Simulation summary

- Au (001)/SrHfO₃ (001) interface: r2SCAN+rVV10 interlayer distance at the interface 2.24 Å
- Pt (111)/LaInO₃ (100) interface: r2SCAN+rVV10 interlayer distance at the interface 1.97 Å
- Cd(0001) on Si2N2O(010) (sinoite structure): r2SCAN+rVV10 interlayer distance at the interface 2.38 Å
- Au(111) on La-ended La2SiO5(010) (X1 oxyorthosilicate structure): r2SCAN+rVV10 interlayer distance at the interface 2.37 Å
- Cr (110)/BaWO₄ (101) interface: r2SCAN+rVV10 interlayer distance at the interface 1.44 Å
- Al (001)/BaF₂ (111) interface: r2SCAN+rVV10 interlayer distance at the interface 1.78 Å
- Pb (001)/rutile-type TiO₂ (110) interface: r2SCAN+rVV10 interlayer distance at the interface 2.29 Å
- Pt (001)/Ta₃N₅ (110) interface: r2SCAN+rVV10 interlayer distance at the interface 1.71 Å
- Ti (0001)/N-terminated Ta₂N (1̄21̄1) interface: r2SCAN+rVV10 interlayer distance at the interface 1.24 Å
- Al(111) on Ti-ended PbTiO3(100) (tetragonal perovskite structure): r2SCAN+rVV10 interlayer distance at the interface 2.06 Å
- Al(111) on LaAlO3(11−20) (rhombohedral perovskite structure): r2SCAN+rVV10 interlayer distance at the interface 2.08 Å
- Pt3Sn(111) on HfO2(101) (tetragonal zirconia structure): r2SCAN+rVV10 interlayer distance at the interface 2.16 Å
- Au (001)/Al-terminated LiAlO₂ (101) interface: r2SCAN+rVV10 interlayer distance at the interface 1.67 Å
- Pd (111)/Sr₂TiO₄ (001) interface: r2SCAN+rVV10 interlayer distance at the interface 2.46 Å
- Ir (111)/α-silicon nitride-type Si₃N₄ (101̄0) interface: r2SCAN+rVV10 interlayer distance at the interface 1.97 Å
- Zn(0001) on Ta3N5(110) (pseudobrookite structure): r2SCAN+rVV10 interlayer distance at the interface 2.11 Å
- Rh (001)/LiCl (001) interface: r2SCAN+rVV10 interlayer distance at the interface 2.55 Å
- Ir(001) on BaWO4(001) (scheelite structure): r2SCAN+rVV10 interlayer distance at the interface 2.06 Å